| Compound | Space group | System | Method | Remark | CBM effective mass [m_e] | lab value |
|---|---|---|---|---|---|---|
| β-PbO | Pbcm, no. 57 | uniaxially strained by -0.8% along [001] | r2SCAN+D3(BJ) | - | 0.35 | - |
| Rb3KCu2Sb2 (rubidium potassium copper antimonide) | Pm, no. 6 | uniaxially strained by -3.6% along [100] | PBEsol | - | 0.44 | - |
| Cu2CdSiTe4 | Ama2 | - | PBEsol | doubtful: the gap is so narrow that the bands may be inverted | 0.07 | - |
| langasite-type Ca3Al3Si2NbO14 | - | - | revTPSS | doubtful | 2.55 | - |
| Sr4Hf3O10 (strontium hafnium oxide) | I4/mmm, no. 139 | biaxial ε∥ = -1%, (110) plane | r2SCAN | - | 0.50 | - |
| 4H-GaSe | - | [11-20]–[0001] shear strain: +1.2% | rev-vdW-DF2 | - | 0.10 | unstrained GaSe (phase not stated): electron mass = 1.6 m_e (along c, indirect-gap conduction band minimum) |
| 36H-SiC | P3m1, no. 156 | [0001]–[11-20] shear strain: +2.25% | HSE06 | - | 0.49 | unstrained SiC (alpha, wurtzite, P63mc): electron mass = 0.6 m_e (300 K) |
| AlAsO4 | C2221, no. 20 | biaxial ε∥ = -2%, (001) plane | LDA | - | 0.60 | - |
| YAuO2 (yttrium gold oxide) | P63/mmc, no. 194 | - | SCAN | - | 0.41 | - |
| HfSe2 (hafnium selenide) | Pca21, no. 29 | - | r2SCAN | - | 1.05 | - |
| PAt3 | R-3, no. 148 | - | TASK | - | 0.35 | - |
| Y2Sr2O2S3 | C2/m, no. 12 | constrained to the Sr2Bi2O2S3 lattice | r2SCAN | doubtful | 0.71 | - |